{"formula": "Sr2Al6O11", "sg": "Pnnm, no. 58", "xc": "r2SCAN", "a-axis hole mass m_h,a [m_0]": 4.6, "hole effective mass along the c axis [m_0]": 49}
{"formula": "Na2BeGe2O6", "sg": "Fdd2, no. 43", "xc": "r2SCAN", "m_h* along b [m_0]": 11, "a-axis hole mass m_h,a [m_0]": 17, "hole effective mass along the c axis [m_0]": 20}
{"formula": "CaAg2F8", "sg": "C2/c, no. 15", "xc": "r2SCAN", "m_h* along b [m_0]": 15, "a-axis hole mass m_h,a [m_0]": 41}
{"formula": "Ra2In2O5", "sg": "Ima2, no. 46", "xc": "r2SCAN", "hole effective mass along the c axis [m_0]": 0.45, "m_h* along b [m_0]": 0.61}